DFT results

the Si adatom on Si-terminated R-3m CaSi2(0001), ideal cut, lowest-energy termination
functional: r²SCAN
remark: this method missed its lab check on pure metals' adatoms; this ideal face wouldn't be stable in equilibrium
hopping barrier: 0.99 eV
activation energy Q for diffusion, formation plus migration, at exact stoichiometry and 300 °C: 1.15 eV